First-principles data

Within ωB97M-V/SMD//B3LYP-D4 with 12 explicit outer waters, aqueous [ZrF(H2O)7]³⁺ (dodecahedral, singlet) is found to have a total intrinsic atomic orbital charge on the outer waters of 0.96 e. An O atom (bonded to 2 Zn at 2.03 to 2.08 Å and 2 In at 2.11 to 2.14 Å; 7.0 Å into the amorphous InGaZnO4 from the interface) in a stack of amorphous Al2O3 on amorphous InGaZnO4 was studied in r2SCAN ΔSCF on HSE06 geometries (remark: atoms' shifts narrowly missed their lab check; one small model of the interface), where its core-level O 1s binding-energy shift (relative to the mean line inside the amorphous InGaZnO4) equals -0.34 eV. wurtzite AlN with Zn on 8.33% of the cation sites and Si on 8.33% of the cation sites ((0001) film at -3% biaxial strain, one quasi-random Al40Zn4Si4N48 cell, single domain) was studied in DFT (LDA) (remark: not checked against measurements), where its piezoelectric constant e33 equals 1.04 C/m², its piezoelectric constant e31 equals -0.82 C/m², its piezoelectric constant e15 equals -0.58 C/m² and its piezoelectric constant e31,f of a clamped film equals -1.09 C/m². gaseous Ir(O)H (name: hydridooxoiridium) was studied in r2SCAN-D4//ωB97X-D3(BJ) (remark: the singlet is spin-contaminated, so the true gap may differ much), where its electronic energy of the singlet relative to the triplet equals 0.22 eV. An O atom (bonded to 2 Ga; 2.78 Å from the defect) at an O vacancy holding one H (charge +1; as H on metal; the missing O was bonded to 3 Ga; nearest metals Ga at 1.9 Å, Ga at 2.4 Å, Ga at 2.6 Å, Ga at 3.0 Å and Zn at 3.3 Å) in amorphous Ga-Zn-O with Ga:Zn = 2:1 was studied in DFT-r2SCAN (remark: such values missed their lab check; a learned potential made the glass; includes a lasting rearrangement of the glass), where its quadrupole coupling C_Q of ¹⁷O equals -5.30 MHz and its field-gradient asymmetry η equals 0.79. wurtzite AlN with Be on 8.33% of the cation sites and Ge on 8.33% of the cation sites (stress-free, one quasi-random Al40Be4Ge4N48 cell, single domain) was studied in r2SCAN+rVV10, where its clamped-ion piezoelectric constant e33 equals -0.45 C/m², its internal-strain part of the piezoelectric constant e33 equals 1.85 C/m² and its clamped-ion elastic constant C33 equals 480 GPa. the gas-phase dissociation GaMe(Me-amd) → Ga(Me-amd) + CH3 (Me-amd: N,N'-dimethylacetamidinato) was studied in ωB97M-V//ωB97X-D3(BJ) (remark: not checked against measurements), where its bond dissociation energy at 0 K equals 1.25 eV. An N atom (in C9H17HfN2; bonded to 2 C and Hf, and to Hf of the surface; one of 2 alike) of the adsorbed product of the step O-H* + HfCp(NMe2)3 → O-Hf(C5H5)(NMe2)2* + HNMe2 on hydroxylated monoclinic HfO$_{2}$ (-111) facet with 2.3 terminal OH and 2.3 μ-OH groups per nm² (coverage 0.76 per nm²) was studied in PBEsol ΔSCF on r2SCAN+rVV10 geometries (remark: not checked against measurements; the product may have lower forms), where its core-level N 1s binding-energy shift (relative to N bonded to 2 C and Hf in gaseous HfCp(NMe2)3) equals 0.03 eV. the gas-phase dissociative electron attachment e⁻ + InMe3(thf) → InMe2(thf) + CH3⁻ (thf: tetrahydrofuran) was studied in ωB97M-V//ωB97X-D3(BJ) (remark: not checked against measurements), where its thermochemical threshold energy at 0 K equals 2.81 eV. Within rev-vdW-DF2, Cu(iPr-amd) adsorbed on Al-terminated θ-CuAl2(001) precovered with 21.9 Cu per nm² (1.83 nm² cell, iPr-amd: N,N'-diisopropylacetamidinate) (remark: the surface itself rearranges; the layer rearranges into a lower form than its reference; the layer is metastable) is found to have a shortest bond from adsorbate Cu to surface Cu of 2.40 Å, a shortest bond from adsorbate N to surface Cu of 2.03 Å, a longest C-C bond length within the adsorbate of 1.53 Å, a Cu-N bond length within the adsorbate of 1.96 Å and a longest C-N bond length within the adsorbate of 1.50 Å. Within B3LYP-D4/C-PCM, the first transition state in the aqueous oxidation of the Si-H bond of Si(OSiH3)(SiH3)(OH)-H (a cluster model of silicon with oxygen) by peracetic acid (3 further explicit waters, etchant at 1 mol/L, multistep oxidation; at this point: Si-O forms and 2 H transfers) is found to have a Si-H distance (bond to the leaving group) of 1.489 Å, a magnitude of the imaginary frequency of 519 cm-1, a Si-O distance (forming bond) of 1.957 Å and an angle between the forming bond and the bond to the leaving group of 77 degrees. an isolated pair of neutral Ni and Y atoms (lowest electronic state found, classical scattering by the repulsive part of the potential, by centre-of-mass energy) was studied in scalar-relativistic MP2 (remark: not checked against measurements; less sure, as one determinant describes the pair poorly; far from CCSD(T), as second order isn't enough), where its momentum-transfer cross section (at 100 eV) equals 3.64 Å², its momentum-transfer cross section (at 300 eV) equals 2.36 Å², its momentum-transfer cross section (at 1000 eV) equals 1.36 Å² and its momentum-transfer cross section (at 3000 eV) equals 0.714 Å². A Zn atom (bonded to 5 O; 2.75 Å from the defect) at interstitial H (charge -1; as a hydroxyl; nearest metals Ga at 2.4 Å, Zn at 2.6 Å, Zn at 2.8 Å, In at 2.9 Å and Ga at 3.0 Å) in amorphous mixed oxide of indium, gallium and zinc in the atomic proportions 4:2:3 was studied in HSE06 on r2SCAN geometries (remark: such values missed their lab check; a learned potential made the glass; metals trap two of the electrons, and in HSE06 such forms are almost never as stable as charge +1), where its quadrupole coupling C_Q of ⁶⁷Zn equals 14.8 MHz. The reaction O-H* + Hf(NMe2)4 → O-Hf(NMe2)3* + HNMe2 (Hf(NMe2)4 = tetrakis(dimethylamido)hafnium) at a full inhibitor layer of bis(dimethylamino)dimethylsilane (bound by SiMe2(NMe2)2 + H* → SiC4H12N* + C2H7N; 2.1 per nm²) on amorphous SiO$_{2}$ with 4.1×10¹⁴ OH/cm² (1.45 nm² cell) was studied in optB88-vdW//r2SCAN+rVV10 (remark: not checked against measurements; one patch of a glass that a learned potential made; the slab has a lower form), where its transition-state energy (relative to the separated reactants) equals -0.44 eV, its activation barrier (from the adsorbed state) equals 0.55 eV, its reaction energy (from the separated reactants to the adsorbed products) equals -1.39 eV and its reaction energy (from the separated reactants to the separated products) equals -0.91 eV. Within DFT-r2SCAN, an In atom (bonded to 5 O; 3.80 Å from the defect) at interstitial H (charge -1; as H on metal; nearest metals Zn at 1.7 Å, In at 2.0 Å, Zn at 2.5 Å, Ga at 3.1 Å and Zn at 3.1 Å) in amorphous mixed oxide of indium, gallium and zinc in the atomic proportions 1:1:2 (remark: such values missed their lab check, which had only other elements; a learned potential made the glass; usually not the lowest form at this charge; the sign means little, as η is near 1) is found to have a quadrupole coupling C_Q of ¹¹⁵In of 183 MHz and a field-gradient asymmetry η of 0.96. the reaction Rh(cod)* → Rh* + cod* on Rh(211) (cod: 1,5-cyclooctadiene) was studied in optB88-vdW//rev-vdW-DF2 (remark: the same calculation in rev-vdW-DF2 missed its lab check; DFT didn't follow the whole path), where its activation barrier from the adsorbed reactant equals 1.47 eV. B on C's site in 4H-SiC in P63mc (4H polytype, charge -1, on the C site with 4 Si at 1.89 Å, atom: C with 4 Si at 1.86 to 1.90 Å, 3.1 Å from the defect) was studied in HSE06 ΔSCF on r2SCAN geometries (remark: such values missed their lab check), where its core-level C 1s binding-energy shift (relative to the same site in the perfect crystal) equals -0.51 eV and its core-level C 1s binding-energy shift (relative to the mean over C's sites in the perfect crystal) equals -0.49 eV. Within DFT-PBEsol, wurtzite AlN with 50% Er on the cation sublattice (stress-free, one quasi-random Al24Er24N48 cell) (remark: the same calculation in r2SCAN+rVV10 missed its lab check) is found to have an optical permittivity perpendicular to c of 5.94 and an optical permittivity along c of 6.20. a free pair of neutral lithium and tungsten atoms (lowest electronic state found, relative to the separate atoms) was studied in scalar-relativistic ωB97M-V (remark: not checked against measurements; lacks spin-orbit coupling, which matters here), where its interaction energy (1.3 Å apart) equals 8.087 eV, its interaction energy (1.4 Å apart) equals 5.679 eV, its interaction energy (1.5 Å apart) equals 4.183 eV, its interaction energy (1.6 Å apart) equals 2.707 eV, its interaction energy (1.8 Å apart) equals 0.563 eV and its interaction energy (2 Å apart) equals -0.644 eV. Within LAK on r2SCAN geometries, 4H-SiC (P63mc) at a substitutional As doping level of 3.8×10²⁰/cm³ (0.781% of C lattice sites) (periodic array of neutral dopants, site beside 4 Si (hexagonal), at the undoped r2SCAN lattice, site symmetry 3m, no spin-orbit coupling) (remark: not checked against measurements; another form is close in energy, and other methods may prefer it) is found to have a Fermi level above the conduction band edge (undoped host with as many electrons in jellium) of 0.207 eV. the gas-phase dissociative ionization e⁻ + Ti(iPr)Cl3 → Ti(iPr)Cl2 + Cl⁺ + 2 e⁻ was studied in ωB97M-V//ωB97X-D3(BJ) (remark: not checked against measurements), where its thermochemical threshold energy at 0 K equals 17.12 eV. the reaction MoO2(acac)* → MoO(acac)* + O* on Mo(111) (acac: acetylacetonate) was studied in harmonic transition-state theory on r2SCAN+rVV10//rev-vdW-DF2 (remark: the same calculation in rev-vdW-DF2 missed its lab check on barriers), where its log10 of the forward rate constant in s⁻¹ (200 °C) equals 3.6, its log10 of the forward rate constant in s⁻¹ (300 °C) equals 5.2, its log10 of the forward rate constant in s⁻¹ (400 °C) equals 6.3 and its log10 of the backward rate constant in s⁻¹ (300 °C, per site at unit coverages) equals 4.2. Sb on Ir's site at the top of the slip by 1/6[11-2] on (111) in Ir in Fm-3m was studied in DFT-r2SCAN (remark: not checked against measurements), where its segregation energy (on the site nearest the fault plane, negative if bound) equals -0.377 eV and its change in the fault energy per 1% of sites (estimated for a dilute random solution) equals -22.6 mJ/m². Within harmonic transition-state theory on optB88-vdW//rev-vdW-DF2, the reaction cyclo[C(CH(CH3)2)CHCH2C(CH3)CHCH]* → cymene* + H* on Ru(0001) (cymene: p-cymene) (remark: the same calculation in rev-vdW-DF2 missed its lab check on barriers) is found to have a log10 of the forward rate constant in s⁻¹ (200 °C) of 9.6, a log10 of the forward rate constant in s⁻¹ (300 °C) of 10.3, a log10 of the forward rate constant in s⁻¹ (400 °C) of 10.8 and a log10 of the backward rate constant in s⁻¹ (300 °C, per site at unit coverages) of 3.6. the dipolar dissociation (DD) channel e⁻ + FeI$_{2}$(CO)$_{2}$ → I⁻ + [FeI(CO)$_{2}$]⁺ + e⁻ (gas phase) was studied in ωB97M-V//ωB97X-D3(BJ) (remark: not checked against measurements; a ground state's spin is unsure), where its thermochemical threshold energy at 0 K equals 6.84 eV. Within PBE0-D3(BJ)//ωB97X-D3(BJ), the gas-phase dissociative electron attachment e⁻ + Mo(C2Me2)(CO)4 → Mo(C2Me2)(CO)3⁻ + CO (C2Me2: 2-butyne) (remark: not checked against measurements) is found to have a thermochemical threshold energy at 0 K of -0.01 eV. the reaction SiH3SiH2SiH2* → SiH3SiH2* + SiH2* on Si/Ti-terminated C54-TiSi2(131) (axes a < b < c) was studied in rev-vdW-DF2 (remark: the barrier may be too low, as DFT didn't follow the whole path), where its Si-Si distance in the transition state (breaking bond) equals 3.15 Å, its magnitude of the transition state's imaginary frequency (rigid slab) equals 63 cm-1, its net Bader charge on the adsorbate in the transition state equals -0.60 e and its zero-point correction to the forward barrier equals 0.01 eV. Within r2SCAN+rVV10, a Ga$_{2}$S$_{3}$ monolayer (α-In$_{2}$Se$_{3}$ prototype) (at +1% biaxial strain, uniform polarization reversal at fixed lattice, starting with the fourfold metal below and sixfold above, s is the path length over all atoms) (remark: not checked against measurements) is found to have an energy relative to the start at s = 0.31 Å of 6.8 meV per 5-atom cell, an energy relative to the start at s = 0.6 Å of 22.8 meV per 5-atom cell, an energy relative to the start at s = 0.91 Å of 42.9 meV per 5-atom cell, an energy relative to the start at s = 1.2 Å of 58.3 meV per 5-atom cell, an energy relative to the start at s = 1.52 Å of 68.6 meV per 5-atom cell and an energy relative to the start at s = 1.81 Å of 73.0 meV per 5-atom cell. an isolated pair of neutral Mn and Hg atoms (lowest electronic state found, head-on collision, by centre-of-mass energy) was studied in scalar-relativistic Hartree-Fock (remark: not checked against measurements), where its distance of closest approach (at 1000 eV) equals 0.654 Å and its distance of closest approach (at 3000 eV) equals 0.4728 Å. An In atom (bonded to 5 O at 2.01 to 2.48 Å) in a-InGaZnO$_{4}$ at a low density of 5.24 g/cm³ (defect-free, quenched sample 6) was studied in DFT-r2SCAN (remark: such values missed their lab check, which had only other elements; a learned potential made the glass), where its quadrupole coupling C_Q of ¹¹⁵In equals 385 MHz and its field-gradient asymmetry η equals 0.83. Within HSE06 (partly with r2SCAN force constants) + T-matrix and Boltzmann transport, Si on N's site in BN in F-43m (charge +2, 3 unpaired electrons, no free-carrier scattering, 1e20 defects/cm³) (remark: the same calculation in r2SCAN missed its lab check on dopants that give free carriers; the defect's scattering is probably a little low; leaves out scattering by the defect's spin or reorientation; from a small supercell, whose images affect the defect strongly) is found to have a mean phonon-defect scattering rate (3 THz) of 0.14 ns⁻¹, a mean phonon-defect scattering rate (4 THz) of 0.48 ns⁻¹, a mean phonon-defect scattering rate (6 THz) of 3.3 ns⁻¹, a mean phonon-defect scattering rate (8 THz) of 32 ns⁻¹, a mean phonon-defect scattering rate (12 THz) of 100 ns⁻¹ and a mean phonon-defect scattering rate (16 THz) of 150 ns⁻¹. the gas-phase reaction HfCp2Cl2 + Si(OH)2(OSiH3)2 → Hf(OSi(OH)(OSiH3)2)Cp2Cl + HCl (second reactant: a molecular model of a geminal silanol; surface modeled: silica) was studied in PW6B95-D3(BJ)//ωB97X-D3(BJ) (remark: not checked against measurements; the saddle lies below the separated products), where its activation enthalpy at 298 K (from separated reactants, singlet path) equals -16.7 kJ/mol.